Computed values

PBEsol run on KB3S5 [P1], Ga substituting for B (site 2 of 3), 1 in 12 finished: substitutional energy = -0.03 eV
HSE06 run on orthorhombic Hg3Zn2SeTe4(010) surface [Imm2], 4.4 Å thick film finished: surface energy γ = 0.13 J m⁻²
HSE06 run on Ti6In2N [P4/mmm] finished: incompressibility = 141 GPa
HSE12s run on Au7AgGa2Sb2 [I4/mmm], neutral C interstitial, 24-atom cell finished: DOS within ~0.4 eV of EF = 0.315 states/eV per atom
r2SCAN run on CdZn2S3 [Cc], (010) surface, 17.6 Å film finished: surface energy γ = 0.51 J m⁻²
PBEsol+SOC run on Co3Ni [Pmmn], (100) surface, 4.0 Å film finished: net spin moment = 1.45 μ_B/atom
r2SCAN run on orthorhombic Au2Ag [Cmcm] finished: E_form = -0.07 eV per atom
TASK run on hexagonal FePt3(0001) surface [P63/mmc], 8.9 Å thick film (remark: doubtful) finished: DOS within ~0.2 eV of EF = 0.762 states/eV per atom, near-EF spin polarization = -18.26 %
rVV10 run on orthorhombic CuBi [Pmma], 2D slab, 1 layer thick finished: DOS within ~0.2 eV of EF = 0.300 states/eV per atom
PET-OMat-S (machine-learned potential) run on tetragonal Pd4NiAl5 [P4/mmm], Al-site Ge (site 1 of 3), 1 in every 20 substituted finished: substitutional energy = 1.34 eV
PBEsol run on cubic Cu3SbSe4 [P-43m], Se-site Bi, 1 in every 16 substituted finished: substitutional energy = 1.17 eV
r2SCAN run on monoclinic In2GaP2Sb [Cm], In-site Zn (next to 3 P and 1 Sb), 1 in every 12 substituted finished: calculated largest energy gap near the Fermi level = 0.254 eV, calculated gap between the highest occupied and lowest unoccupied levels = 0.000 eV